Pd8InGe2 (Immm) by r2SCAN meta-GGA -> absorption of a small sphere in water (400 to 700 nm) 19 μm²/μm³, absorption of a small sphere in water (700 to 1350 nm) 4.4 μm²/μm³
Sc2W2C3 (C2/m) by r2SCAN meta-GGA -> field gradient Vzz (Sc) -3.32 ×10²¹ V/m², field gradient's asymmetry (Sc) 0.48, quadrupole coupling size (Sc) 17.7 MHz, highest NQR line (Sc) 3.70 MHz, field gradient Vzz (W) -30.2 ×10²¹ V/m², field gradient's asymmetry (W) 0.40
CaIrZnGe (R3m) by r2SCAN meta-GGA -> field gradient Vzz (Ca) -2.83 ×10²¹ V/m², field gradient's asymmetry (Ca) 0.00, quadrupole coupling size (Ca) 2.80 MHz, highest NQR line (Ca) 0.599 MHz, field gradient Vzz (Zn) 8.72 ×10²¹ V/m², field gradient's asymmetry (Zn) 0.00
CrPd6Zn5 (Cmmm) by r2SCAN meta-GGA -> mean Bader basin volume (Cr) 10.9 Å³, mean Bader basin volume (Pd) 16.9 Å³, mean Bader basin volume (Zn) 11.4 Å³
Ta2Ru3Rh3 (Pmmm) by r2SCAN meta-GGA -> absorption of a small sphere in water (400 to 700 nm) 7.5 μm²/μm³, absorption of a small sphere in water (700 to 1350 nm) 4.3 μm²/μm³
Sr4LaMn5O13 (Pm) by r2SCAN+U -> energy above hull 2 meV/atom, density 5.60 g/cm³
IrPd2Al4 (Cmmm) by r2SCAN meta-GGA -> mean Bader basin volume (Ir) 31.3 Å³, mean Bader basin volume (Pd) 24.3 Å³, mean Bader basin volume (Al) 6.7 Å³
C10H15Cl2N3Zn (P-1) by r2SCAN+rVV10 -> volume 10 Å³ per atom
Mg2InVN4 (Pmn2_1) by r2SCAN meta-GGA -> distance to the next valence band 0.24 eV
barium zirconium selenide (Pnma) by r2SCAN+rVV10 -> quadrupole coupling size (Zr) 5.04 MHz, highest NQR line (Zr) 1.50 MHz
La4IrSn2 (C2/m) by r2SCAN meta-GGA -> mean Bader basin volume (La) 26.0 Å³, mean Bader basin volume (Ir) 34.4 Å³, mean Bader basin volume (Sn) 40.4 Å³
Sb4Te3 (R-3m) by r2SCAN+rVV10 -> interband ε2 (3 eV) 13, interband ε2 (5 eV) 3.4